Formula; System; Method; Remark; net Bader charge of the chlorine atom in the ground state [e]; Bader charge of Cl with the core hole (hole charge included) [e]; Bader electrons gained by the adsorbate upon core-hole creation (overestimates the charge transfer)
bare monoclinic ZrO2(-111); Cl atom (bonded to 2 Zr of the surface) of reacted SOCl2 (split into ClOS (on O and Zr) and Cl (on Zr)), coverage 0.75 per nm²; r2SCAN on r2SCAN+rVV10 geometries; other products may be lower; -0.68; 0.01; 0.24
bare Mo(110); "Cl atom (in Cl2W; bonded to W) of reacted WCl6 (split into Cl2W (on Mo) and 4 × Cl (on Mo)), coverage 0.89 per nm²"; r2SCAN on r2SCAN+rVV10 geometries; other products may be lower; -0.58; 0.00; 0.90